HfO₂(-111) (monoclinic, clean surface), F atom (bonded to Cl, and to Hf of the surface; F-Cl 1.85 Å, F-surface Hf 2.29 Å) of intact adsorbed ClF3, areal coverage of 0.76 per square nanometer by r2SCAN ΔSCF on r2SCAN+rVV10 geometries (remark: not checked against measurements; at best metastable, as a reacted form is lower; less sure, as electrons probably drifted into a level that the hole pulls down) -> F 1s XPS peak shift on the binding-energy scale (zero at F bonded to Cl in gas-phase ClF₃, with its heavy neighbor 1.71 Å away) -2.04 eV, final-state (screening) part of the F 1s shift (relative to F bonded to Cl in gaseous ClF3, 1.71 Å from its heavy neighbour) -2.45 eV